Computed values

| compound | symmetry | theory | formation energy per atom [eV per atom] |
|---|---|---|---|
| Ag2MnSnSe4 | I-4 | DFT-r2SCAN | -0.47 |
| Cu2O(SeO3) | R3m | DFT-r2SCAN | -0.65 |
| UMn2B2 | I4/mmm | DFT-r2SCAN | -0.25 |
| tetragonal CaB2S4 | I-4, #82 | DFT-r2SCAN | -0.99 |
| tetragonal HgCaBa2O4 | P4/mmm, #123 | DFT-r2SCAN | -2.25 |
| orthorhombic RhTcGeAs | Pmc21, #26 | DFT-PBEsol | -0.36 |
| tetragonal MnGeTe2 | P4/nmm, #129 | r2SCAN+rVV10 | -0.27 |
| hexagonal Co3Fe2Lu | P6/mmm, #191 | DFT-PBE | -0.15 |